Computed values

According to DD-r2SCAN, the complex formed by zirconium at the scandium position and zirconium at the scandium position (Zr_Sc–Zr_Sc) in cubic scandium oxide (space group Ia-3, No. 206) (in its lowest form at each charge) (remark: the supercell may bias an open shell's anisotropy; not checked against measurements) has a (dE_f/dε_∥)_min over orientations, (001) biaxial strain, tension positive, q = -1, EF = E_VBM of -117 meV/%, a largest (most positive) strain derivative of the formation energy among defect orientations, (001) biaxial tension, charge state -1, Fermi level at the valence band maximum of -108 meV/%, a strain derivative of the defect formation energy for uniaxial stress along [110] (tensile strain positive), charge state -1, EF at the VBM, minimum over defect orientations of -70 meV/% and a maximum strain derivative of the defect formation energy over orientations, uniaxial tension along [110], charge state -1, Fermi level at the VBM of -20 meV/%.
At the DD-r2SCAN level, iron at the silicon position (Fe_Si) in β-silicon nitride (in its lowest form at each charge) (remark: the supercell may bias an open shell's anisotropy; not checked against measurements) shows a formation energy shift per percent of tensile biaxial (001) strain, q = -1, at EF = EV of -176 meV/%, a strain derivative of the defect formation energy for uniaxial stress along [100] (tensile strain positive), charge state -1, EF at the VBM, minimum over defect orientations of -75 meV/% and a maximum strain derivative of the defect formation energy over orientations, uniaxial tension along [100], charge state -1, Fermi level at the VBM of -22 meV/%.
At the HSE level, C on O's site next to Lu on Hf's site in monoclinic HfO2 (space group P21/c) (in its lowest form at each charge) (remark: the supercell may bias an open shell's anisotropy; not checked against measurements) shows a dE_f/dε for biaxial strain in the (001) plane, tension positive, q = 0 of -217 meV/% and a strain derivative of the defect formation energy under uniaxial tension along [100], charge state 0 of -98 meV/%.
According to HSE, the complex formed by calcium at the aluminum position and hafnium at the aluminum position (Ca_Al–Hf_Al) in sapphire (alumina) (in its lowest form at each charge) (remark: the supercell may bias an open shell's anisotropy; not checked against measurements) has a formation energy shift per percent of tensile biaxial (001) strain, q = -1, at EF = EV of -858 meV/% and a strain coefficient of the formation energy for uniaxial stress along [100], tension positive, charge state q = -1, EF = VBM of -301 meV/%.
At the HSE level, Al on Ga's site next to Mg on Ga's site in beta-Ga2O3 (space group C2/m) (in its lowest form at each charge) (remark: the supercell may bias an open shell's anisotropy; not checked against measurements) shows a dE_f/dε for biaxial strain in the (001) plane, tension positive, q = 0 of -8 meV/% and a strain derivative of the defect formation energy under uniaxial tension along [100], charge state 0 of 0 meV/%.
At the HSEsol level, the complex formed by aluminum at the silicon position and phosphorus at the silicon position (Al_Si–P_Si) in hafnium silicate (HfSiO4) (space group I41/amd, No. 141) (in its lowest form at each charge) (remark: the supercell may bias an open shell's anisotropy; not checked against measurements) shows a formation energy shift per percent of tensile biaxial (001) strain, q = +1, at EF = EV of -50 meV/%, a strain derivative of the defect formation energy for uniaxial stress along [100] (tensile strain positive), charge state +1, EF at the VBM, minimum over defect orientations of -56 meV/% and a maximum strain derivative of the defect formation energy over orientations, uniaxial tension along [100], charge state +1, Fermi level at the VBM of 8 meV/%.
At the HSE level, the complex formed by gallium at the magnesium position and titanium at the magnesium position (Ga_Mg–Ti_Mg) in magnesium oxide (MgO) (in its lowest form at each charge) (remark: the supercell may bias an open shell's anisotropy; not checked against measurements) shows a (dE_f/dε_∥)_min over orientations, (001) biaxial strain, tension positive, q = -1, EF = E_VBM of -244 meV/%, a largest (most positive) strain derivative of the formation energy among defect orientations, (001) biaxial tension, charge state -1, Fermi level at the valence band maximum of -210 meV/%, a strain derivative of the defect formation energy for uniaxial stress along [110] (tensile strain positive), charge state -1, EF at the VBM, minimum over defect orientations of -145 meV/% and a maximum strain derivative of the defect formation energy over orientations, uniaxial tension along [110], charge state -1, Fermi level at the VBM of -55 meV/%.
According to HSE, cobalt at the tin position (Co_Sn) in cassiterite (tin dioxide) (in its lowest form at each charge) (remark: the supercell may bias an open shell's anisotropy; not checked against measurements) has a dE_f/dε for biaxial strain in the (001) plane, tension positive, q = 0 of 153 meV/% and a strain derivative of the defect formation energy under uniaxial tension along [100], charge state 0 of 32 meV/%.
At the DD-r2SCAN level, the complex formed by fluorine at the oxygen position and hafnium at the lanthanum position (F_O–Hf_La) in A-type lanthanum oxide (in its lowest form at each charge) (remark: the supercell may bias an open shell's anisotropy; not checked against measurements) shows a formation energy shift per percent of tensile biaxial (001) strain, q = -1, at EF = EV of -84 meV/%, a strain derivative of the defect formation energy for uniaxial stress along [100] (tensile strain positive), charge state -1, EF at the VBM, minimum over defect orientations of -84 meV/% and a maximum strain derivative of the defect formation energy over orientations, uniaxial tension along [100], charge state -1, Fermi level at the VBM of 32 meV/%.
At the DD-r2SCAN level, N on O's site next to Sr on Zr's site in monoclinic ZrO2 (space group P21/c) (in its lowest form at each charge) (remark: the supercell may bias an open shell's anisotropy; not checked against measurements) shows a formation energy shift per percent of tensile biaxial (001) strain, q = +2, at EF = EV of -143 meV/% and a strain coefficient of the formation energy for uniaxial stress along [100], tension positive, charge state q = +2, EF = VBM of -68 meV/%.
According to r²SCAN, the complex formed by a fluorine-site vacancy and a fluorine-site vacancy (V_F–V_F) in fluorite calcium fluoride (in its lowest form at each charge) (remark: the supercell may bias an open shell's anisotropy; not checked against measurements) has a (dE_f/dε_∥)_min over orientations, (001) biaxial strain, tension positive, q = +1, EF = E_VBM of -16 meV/%, a largest (most positive) strain derivative of the formation energy among defect orientations, (001) biaxial tension, charge state +1, Fermi level at the valence band maximum of -14 meV/%, a strain derivative of the defect formation energy for uniaxial stress along [110] (tensile strain positive), charge state +1, EF at the VBM, minimum over defect orientations of -8 meV/% and a maximum strain derivative of the defect formation energy over orientations, uniaxial tension along [110], charge state +1, Fermi level at the VBM of -1 meV/%.
At the HSE level, the complex formed by aluminum at the silicon position and fluorine at the oxygen position (Al_Si–F_O) in quartz (silica) (space group P3221, No. 154) (in its lowest form at each charge) (remark: the supercell may bias an open shell's anisotropy; not checked against measurements) shows a formation energy shift per percent of tensile biaxial (001) strain, q = +1, at EF = EV of -45 meV/%, a strain derivative of the defect formation energy for uniaxial stress along [100] (tensile strain positive), charge state +1, EF at the VBM, minimum over defect orientations of -44 meV/% and a maximum strain derivative of the defect formation energy over orientations, uniaxial tension along [100], charge state +1, Fermi level at the VBM of 4 meV/%.
At the r²SCAN level, the complex formed by magnesium at the hafnium position and tantalum at the hafnium position (Mg_Hf–Ta_Hf) in HZO (HfZrO4) (space group Pc, No. 7) (an ordered alloy, in its lowest form at each charge) (remark: the supercell may bias an open shell's anisotropy; not checked against measurements) shows a dE_f/dε for biaxial strain in the (001) plane, tension positive, q = 0 of 78 meV/% and a strain derivative of the defect formation energy under uniaxial tension along [100], charge state 0 of 23 meV/%.
According to r²SCAN, C on N's site next to N on O's site in Si2N2O (space group Cmc21) (in its lowest form at each charge) (remark: the supercell may bias an open shell's anisotropy; not checked against measurements) has a formation energy shift per percent of tensile biaxial (001) strain, q = -1, at EF = EV of -148 meV/% and a strain coefficient of the formation energy for uniaxial stress along [100], tension positive, charge state q = -1, EF = VBM of -81 meV/%.
According to DD-r2SCAN, the complex formed by aluminum at the germanium position and an oxygen-site vacancy (Al_Ge–V_O) in alpha-quartz germanium dioxide (space group P3121, No. 152) (in its lowest form at each charge) (remark: the supercell may bias an open shell's anisotropy; not checked against measurements) has a dE_f/dε for biaxial strain in the (001) plane, tension positive, q = 0 of -16 meV/%, a rate of change of the formation energy with uniaxial-stress tensile strain along [100], q = 0, lowest value over orientations of -40 meV/% and a rate of change of the formation energy with uniaxial-stress tensile strain along [100], q = 0, highest value over orientations of 28 meV/%.
At the DD-r2SCAN level, the complex formed by lanthanum at the zirconium position and an interstitial hydrogen atom (La_Zr–H_i) in zircon (ZrSiO4) (in its lowest form at each charge) (remark: the supercell may bias an open shell's anisotropy; not checked against measurements) shows a formation energy shift per percent of tensile biaxial (001) strain, q = +2, at EF = EV of -286 meV/%, a strain derivative of the defect formation energy for uniaxial stress along [100] (tensile strain positive), charge state +2, EF at the VBM, minimum over defect orientations of -152 meV/% and a maximum strain derivative of the defect formation energy over orientations, uniaxial tension along [100], charge state +2, Fermi level at the VBM of -120 meV/%.
At the DD-r2SCAN level, the complex formed by molybdenum at the indium position and an interstitial fluorine atom (Mo_In–F_i) in bixbyite indium oxide (space group Ia-3, No. 206) (in its lowest form at each charge) (remark: the supercell may bias an open shell's anisotropy; not checked against measurements) shows a (dE_f/dε_∥)_min over orientations, (001) biaxial strain, tension positive, q = +1, EF = E_VBM of -36 meV/%, a largest (most positive) strain derivative of the formation energy among defect orientations, (001) biaxial tension, charge state +1, Fermi level at the valence band maximum of 1 meV/%, a strain derivative of the defect formation energy for uniaxial stress along [110] (tensile strain positive), charge state +1, EF at the VBM, minimum over defect orientations of -46 meV/% and a maximum strain derivative of the defect formation energy over orientations, uniaxial tension along [110], charge state +1, Fermi level at the VBM of 21 meV/%.
According to HSE, Ca on La's site next to Hf on Al's site in rhombohedral LaAlO3 (space group R-3c) (in its lowest form at each charge) (remark: rough, as the host's stress is far from linear; the supercell may bias an open shell's anisotropy; not checked against measurements) has a formation energy shift per percent of tensile biaxial (001) strain, q = +1, at EF = EV of -308 meV/%, a strain derivative of the defect formation energy for uniaxial stress along [100] (tensile strain positive), charge state +1, EF at the VBM, minimum over defect orientations of -100 meV/% and a maximum strain derivative of the defect formation energy over orientations, uniaxial tension along [100], charge state +1, Fermi level at the VBM of -45 meV/%.